First-principles data

## palladium ditelluride in P-3m1, at 6 GPa
PET-MAD-S 1.6 (machine-learned potential) results
wavenumber of the lowest-lying optical phonon at the Brillouin zone centre (negative if imaginary): 79.56 1/cm

## PbCaZr2O6 in P4/mmm
GGA-PBE results
wavenumber of the lowest-lying optical phonon at the Brillouin zone centre (negative if imaginary): -152.9 1/cm

## SrAu2 in P6/mmm, -1.5% biaxial strain in the (0001) plane
PET-OMAD-S (machine-learned potential) results
wavenumber of the lowest-lying optical phonon at the Brillouin zone centre (negative if imaginary): 57.82 1/cm

## LuAlS3 in C2/m
MACE-MPA-0 (machine-learned potential) results
wavenumber of the lowest-lying optical phonon at the Brillouin zone centre (negative if imaginary): 22.86 1/cm

## AgLiTa2O6 in R3
MACE-MPA-0 (machine-learned potential) results
wavenumber of the lowest-lying optical phonon at the Brillouin zone centre (negative if imaginary): 62.80 1/cm

## hcp aluminum in P6_3/mmc, -1% biaxial strain in the (0001) plane
rVV10 results
wavenumber of the lowest-lying optical phonon at the Brillouin zone centre (negative if imaginary): 132.7 1/cm

## InGa2ScN4 in P3m1, -1% uniaxial strain along [0001]
GGA-PBEsol results
wavenumber of the lowest-lying optical phonon at the Brillouin zone centre (negative if imaginary): 76.66 1/cm

## PbSnO2 in P4mm
LDA results
wavenumber of the lowest-lying optical phonon at the Brillouin zone centre (negative if imaginary): 101.8 1/cm

## AgLuS2 in R-3m, on the lattice of KLuS2
GGA-PBEsol results
wavenumber of the lowest-lying optical phonon at the Brillouin zone centre (negative if imaginary): -64.32 1/cm
average high-frequency dielectric constant: 7.452
static refractive index n(0) averaged over directions: 2.730

## cubic aluminum phosphide, -1% biaxial strain in the (001) plane
GGA-PBEsol results
wavenumber of the lowest-lying optical phonon at the Brillouin zone centre (negative if imaginary): 440.1 1/cm
average high-frequency dielectric constant: 8.294
static refractive index n(0) averaged over directions: 2.880
ne − no: 0.017
measured: unstrained AlP (sphalerite, F-43m): electronic permittivity = 7.5 (derived from refractive index measurements); unstrained AlP (zincblende, F-43m): refractive index = 2.85 (approximate, visible range)

## TiNbRu2 in P4/mmm, -0.75% uniaxial strain along [110]
PET-OMat-S (machine-learned potential) results
wavenumber of the lowest-lying optical phonon at the Brillouin zone centre (negative if imaginary): 133.1 1/cm

## ordered In0.5Ga0.5Sb in P3m1
CHGNet 0.3.0 (machine-learned potential) results
wavenumber of the lowest-lying optical phonon at the Brillouin zone centre (negative if imaginary): 24.91 1/cm

## Pb2Hg3S5 in I-4m2
PET-MAD-S 1.6 (machine-learned potential) results
wavenumber of the lowest-lying optical phonon at the Brillouin zone centre (negative if imaginary): -48.32 1/cm

## HfNbC2 in P4/mmm
GGA-PBE results
wavenumber of the lowest-lying optical phonon at the Brillouin zone centre (negative if imaginary): 185.6 1/cm

## rhombohedral barium titanate, -1.6% biaxial strain in the (10-10) plane
rigid-ion Morse (force field) results
remark: doubtful
wavenumber of the lowest-lying optical phonon at the Brillouin zone centre (negative if imaginary): 190.9 1/cm

## In2AlGaSb2As2 in Fmm2
MACE-MPA-0 (machine-learned potential) results
wavenumber of the lowest-lying optical phonon at the Brillouin zone centre (negative if imaginary): 56.77 1/cm

## CdZn2S2Se in P3m1
GGA-PBEsol results
wavenumber of the lowest-lying optical phonon at the Brillouin zone centre (negative if imaginary): 42.45 1/cm

## Sc2InGaO6 in P-3m1, +2% biaxial strain in the (0001) plane, other dimensions held
GGA-PBEsol results
wavenumber of the lowest-lying optical phonon at the Brillouin zone centre (negative if imaginary): 39.08 1/cm
average high-frequency dielectric constant: 4.932

## Pb4Ge2Se4TeS in Amm2
MACE-MPA-0 (machine-learned potential) results
wavenumber of the lowest-lying optical phonon at the Brillouin zone centre (negative if imaginary): -125.1 1/cm

## Pb2ZnSeTe2 in P-3m1
PET-OMat-S (machine-learned potential) results
wavenumber of the lowest-lying optical phonon at the Brillouin zone centre (negative if imaginary): -30.95 1/cm

## LaAgOTe in P3m1
MACE-MPA-0 (machine-learned potential) results
wavenumber of the lowest-lying optical phonon at the Brillouin zone centre (negative if imaginary): 30.73 1/cm

## PbCa2F6 in P-3m1
GGA-PBEsol results
wavenumber of the lowest-lying optical phonon at the Brillouin zone centre (negative if imaginary): 69.97 1/cm

## CuAl2 in P-3m1
EAM (force field) results
remark: doubtful: it relaxed to a cell whose proportions differ from the given one's by over 8%
wavenumber of the lowest-lying optical phonon at the Brillouin zone centre (negative if imaginary): 104.1 1/cm

## Sr2ZrHfO6 in P4mm
SevenNet-l3i5 (machine-learned potential) results
wavenumber of the lowest-lying optical phonon at the Brillouin zone centre (negative if imaginary): 43.70 1/cm

## gallium selenide, 2D sheet, +0.75% biaxial strain in its plane
PET-OMat-S (machine-learned potential) results
wavenumber of the lowest-lying optical phonon at the Brillouin zone centre (negative if imaginary): 52.75 1/cm

## nickel oxide in P4_2/mmc, -2% uniaxial strain along [100]
GGA-PBE results
wavenumber of the lowest-lying optical phonon at the Brillouin zone centre (negative if imaginary): 208.6 1/cm

## GeSi3 in P-6m2, -0.75% biaxial strain in the (11-20) plane
GGA-PBEsol results
wavenumber of the lowest-lying optical phonon at the Brillouin zone centre (negative if imaginary): 62.60 1/cm

## ordered Ge0.5Si0.5O2 in C222_1, +1% uniaxial strain along [001]
GGA-PBEsol results
wavenumber of the lowest-lying optical phonon at the Brillouin zone centre (negative if imaginary): 62.61 1/cm
average high-frequency dielectric constant: 2.567
static refractive index n(0) averaged over directions: 1.602

## actinium nitride in P6_3mc, -0.75% biaxial strain in the (0001) plane
GGA-PBEsol results
wavenumber of the lowest-lying optical phonon at the Brillouin zone centre (negative if imaginary): 58.10 1/cm

## K3Ag3Bi2 in P-6m2
PET-OMat-S (machine-learned potential) results
wavenumber of the lowest-lying optical phonon at the Brillouin zone centre (negative if imaginary): -65.79 1/cm

## ScTlS2 in P6_3/mmc, +2% biaxial strain in the (10-10) plane, other dimensions held
GGA-PBEsol results
wavenumber of the lowest-lying optical phonon at the Brillouin zone centre (negative if imaginary): 30.28 1/cm
average high-frequency dielectric constant: 9.087
static refractive index n(0) averaged over directions: 3.014

## PNbS4 in I-4, +2% biaxial strain in the (001) plane, other dimensions held
GGA-PBEsol results
wavenumber of the lowest-lying optical phonon at the Brillouin zone centre (negative if imaginary): 95.04 1/cm